DFT results

| crystal | symmetry | case | functional | remark | result | experiment |
|---|---|---|---|---|---|---|
| trigonal selenium | - | substitutional bismuth impurity (Bi<sub>Se</sub>), 11.1% Bi | r²SCAN+D3(BJ) | - | computed widest gap near the Fermi level 0.538 eV; computed gap between filled and empty levels 0.000 eV | undoped Se (hexagonal, P3121): band gap = 1.74 eV (300 K) |
| monoclinic ordered W<sub>0.25</sub>Mo<sub>0.75</sub>Se<sub>0.25</sub>Te<sub>1.75</sub> | Pm | two-dimensional structure, 2 layers | vdW-DF-cx | doubtful | work function 4.56 eV | - |
| monoclinic ordered PbSnSTe<sub>0.5</sub>Se<sub>0.5</sub> | Pm | - | GGA-PBE | doubtful: it includes the strain energy of another functional's geometry | energy of mixing from PbSnSSe and PbSnSTe in the R3m structure 8.339 meV/atom | - |
| Zr2Ti2Te5Se3 | - | sheet | GGA-PBE | doubtful | work function 4.95 eV | - |
| CdBeSeTe | P3m1 | (11-20) surface, 10.4 Å film | PBE+D3(BJ) | doubtful: it includes the strain energy of another functional's geometry | surface energy 0.47 J/m2 | - |
| hexagonal HfMoN<sub>2</sub> | P-6m2 | (11-20) surface, 4.5 Å film | GGA-PBE | - | work function 3.69 eV | - |
| rhombohedral InFe<sub>3</sub>O<sub>6</sub> | R3 | indium-site mercury (Hg<sub>In</sub>), 1 in 4 | GGA-PBE | - | net spin moment of the cell 19 μB; largest spin moment on one atom 3.721 μB | - |
| Ca2AgGe | Amm2 | - | GGA-PBEsol | - | lattice constant a 4.569 Å; lattice constant b 3.876 Å; lattice constant c 11.20 Å; density 4.364 g/cm³; mean distance to the nearest neighbour 2.922 Å; shortest distance between two atoms 2.764 Å | - |
| orthorhombic WMoO<sub>5</sub> | Amm2 | (0 1 0) surface, 3.7 Å film | r²SCAN | - | density of states within about 0.2 eV of the Fermi level 0.342 states/eV per atom | - |
| trigonal SnO<sub>2</sub> (tin dioxide) | P3<sub>2</sub>21 | (0001) surface, 8.4 Å film | MACE-MPA-0 (machine-learned potential) | - | surface energy 0.30 J/m2 | - |
| hexagonal NbWS<sub>4</sub> | P-6m2 | sulfur-site phosphorus (P<sub>S</sub>) (next to 3 W), 1 in 16 | r²SCAN | doubtful | density of states within about 0.4 eV of the Fermi level 0.452 states/eV per atom | - |
| rhombohedral Li<sub>3</sub>Ga<sub>2</sub> | R-3m | - | GGA-PBEsol | - | lattice constant a 4.342 Å; lattice constant c 13.79 Å; density 3.546 g/cm³; mean distance to the nearest neighbour 2.660 Å; shortest distance between two atoms 2.654 Å | a = 4.367, c = 13.896 Å (Al2Li3 type) |
| rhombohedral BaGeF<sub>6</sub> (barium hexafluorogermanate) | R-3m | (11-20) surface, 7.5 Å film | GGA-PBE | - | surface energy 0.19 J/m2 | - |
| PdNiSi | P31m | Zn substituting for Si (next to 6 Ni and 3 Pd), 1 in 9 | rev-vdW-DF2 | - | density of states within about 0.4 eV of the Fermi level 0.376 states/eV per atom | - |
| SrPtGe3 | I4mm | (100) surface, 4.5 Å film | GGA-PBEsol | - | surface energy 0.89 J/m2 | - |
| tetragonal ordered BaHf<sub>0.5</sub>Zr<sub>0.5</sub>O<sub>3</sub> | P4/mmm | barium-site strontium (Sr<sub>Ba</sub>), 1 in 6 | r²SCAN | - | lattice constant a 4.175 Å; lattice constant c 8.352 Å; mean distance from the doped site to its 12 nearest neighbours 2.930 Å; change in volume per atom -0.671 % | - |